Q: What does PBEsol + harmonic transition-state theory on rescaled r²SCAN geometries and vibrations give for a single C atom inserted into amorphous Ti35Si22N43 (mean over cells, no tunneling) (remark: not checked against measurements; a most stable site has a host atom moved to another place, and a lower one may have been missed; a site's energy may be too low, if the glass itself settled; a cell of the glass isn't fully settled; the settled glass's own saddles weren't calculated, which makes the barrier unsure; for H in metallic glasses such barriers are mostly above the measured ones; a learned potential made the glass; may be off by several orders of magnitude)?
A: The common logarithm of the diffusion coefficient D (m² s⁻¹) at 25 °C is -49.2, the common logarithm of the diffusion coefficient D (m² s⁻¹) at 100 °C is -40.7 and the common logarithm of the diffusion coefficient D (m² s⁻¹) at 400 °C is -25.4.

Q: What does RPBE + harmonic transition-state theory give for F interstitial migration in Co (P63/mmc, No. 194) (ferromagnetic) (remark: not checked against measurements; most of the impurity would be trapped at vacancies, so a measured diffusivity would be lower)?
A: The log₁₀[D(100 °C)/(m² s⁻¹)] is -12.3, the log₁₀[D(400 °C)/(m² s⁻¹)] is -9.7, the log₁₀[D(800 °C)/(m² s⁻¹)] is -8.6, the diffusion E_a (local Arrhenius slope, 400 °C) is 0.42 eV and the common logarithm of the diffusion frequency factor D₀ in m²/s at 400 °C is -6.6.

Task: estimate the r²SCAN + harmonic transition-state theory result for Cl interstitial migration in MoP (P-6m2, No. 187) (on the way Cl takes a site of P and pushes that atom out, in the slowest direction, within the (001) plane) (remark: not checked against measurements; the small cell strains the saddle, raising its energy; one saddle of the network is mostly a move of host atoms, with an assumed prefactor; most of the impurity would be trapped at vacancies, so a measured diffusivity would be lower; reaching this path from the most stable site may cost more).
Answer: log₁₀[D(100 °C)/(m² s⁻¹)] -42.8, log₁₀[D(400 °C)/(m² s⁻¹)] -26.3, log₁₀[D(800 °C)/(m² s⁻¹)] -18.6, diffusion E_a (local Arrhenius slope, 400 °C) 2.74 eV and common logarithm of the diffusion frequency factor D₀ in m²/s at 400 °C -5.7

Task: estimate the r²SCAN+rVV10 + harmonic transition-state theory on rescaled r²SCAN geometries and vibrations result for N interstitial migration in Mo2C (Pbcn, No. 60) (at rest N takes a site of C and pushes that atom out, in the slowest direction, along [100]) (remark: not checked against measurements; the lowest interstitial has a host atom off its site, which may take a high barrier to reach; in the undisturbed crystal it would dissolve less, bind to vacancies more strongly and perhaps move faster; one saddle of the network is mostly a move of host atoms, with an assumed prefactor; most of the impurity would be trapped at vacancies, so a measured diffusivity would be lower; reaching this path from the most stable site may cost more).
Answer: log₁₀[D(100 °C)/(m² s⁻¹)] -41.2, log₁₀[D(400 °C)/(m² s⁻¹)] -25.9, log₁₀[D(800 °C)/(m² s⁻¹)] -18.9, diffusion E_a (local Arrhenius slope, 400 °C) 2.53 eV and common logarithm of the diffusion frequency factor D₀ in m²/s at 400 °C -7.0